| Crystal | Space group | Case | Method | Remark | Result |
|---|---|---|---|---|---|
| TaHfSSe₃ | Pm | two-dimensional crystal, 1 monolayer | TM | - | DOS within ~0.2 eV of EF 0.360 states/eV per atom |
| Nb₄C₂SiGe | P6̄m2 | (112̄0) slab, 6.4 Å thick layer | DFT-PBEsol | doubtful | DOS within ~0.2 eV of EF 0.563 states/eV per atom |
| AgPdCaSi₂ | I4̄m2 | (100) slab, 10.5 Å thick layer | rMS-RPBEl | - | DOS within ~0.2 eV of EF 0.501 states/eV per atom |
| In₆Ag₃Ba₂ | P6̄2m | (101̄0) slab, 7.4 Å thick layer | DFT-PBEsol | doubtful | DOS within ~0.2 eV of EF 0.396 states/eV per atom |
| Fe4Pt2Pd3 | C2/m | (100) surface, 4.0 Å film | DFT-HSE06 | - | DOS within ~0.2 eV of EF 0.336 states/eV per atom; spin polarization P close to the Fermi level -22.90 %; highest spin moment of any atom 3.568 μB |
| Ti2NiZn5 | I4/mmm | - | DFT-HSE06 | - | DOS within ~0.2 eV of EF 0.495 states/eV per atom |
| AlFeMnMoV | R3m | - | OFR2 | - | DOS within ~0.2 eV of EF 0.528 states/eV per atom |
| MnMoV₂ | F4̄3m | (110) slab, 10.4 Å thick layer | WC | - | DOS within ~0.2 eV of EF 1.003 states/eV per atom |
| CuAg₂Mg | - | slab cut parallel to the (110) plane, roughly 11 Å in thickness, outermost Ag sites occupied by Cd | DFT (LDA) | - | DOS within ~0.2 eV of EF 0.357 states/eV per atom |
| Cu₂AgNi | R3̄m | (112̄0) slab, 6.6 Å thick layer | DFT-HSE06 | - | DOS within ~0.2 eV of EF 0.254 states/eV per atom |
| La2SbSe | R-3m | - | HSEsol | - | DOS within ~0.2 eV of EF 0.351 states/eV per atom; mean magnitude of the group velocity on the Fermi surface 7.124 10⁵ m/s |
| YRh2Sn | I4/mmm | - | TM | - | DOS within ~0.2 eV of EF 0.403 states/eV per atom; mean magnitude of the group velocity on the Fermi surface 5.360 10⁵ m/s |
| TiVMoPt | F-43m | - | WC | - | DOS within ~0.2 eV of EF 1.160 states/eV per atom; mean magnitude of the group velocity on the Fermi surface 2.415 10⁵ m/s |
| CoRh | C2/m | (001) slab, 8.6 Å thick layer | DFT-r2SCAN | - | DOS within ~0.2 eV of EF 0.938 states/eV per atom; spin polarization P close to the Fermi level -52.16 %; highest spin moment of any atom 2.162 μB |
| AlCuGe | F4̄3m | (110) slab, 4.1 Å thick layer | DFT-PBEsol | - | DOS within ~0.2 eV of EF 0.301 states/eV per atom |
| Au₇InGe₂ | I4/mmm | (100) slab, 6.5 Å thick layer | DFT-r2SCAN | - | DOS within ~0.2 eV of EF 0.337 states/eV per atom |